crystal	symmetry	system	theory	bulk modulus B [GPa]
RhBe3	No. 194	spin-unpolarized	r²SCAN	169
Th2ReOs3	No. 166	-	r²SCAN	213
Fr2Se2	No. 189	-	r2SCAN+rVV10	14
NaPH2	I-4	-	r²SCAN	8
cubic rubidium hexaiodotellurate	-	-	r2SCAN+rVV10	15
TiNbAlB6	P-6m2	no spin	r²SCAN	257
HfTe5	Cmcm	-	r2SCAN+rVV10	25
selenium(IV) oxide	No. 66	-	r2SCAN+rVV10	20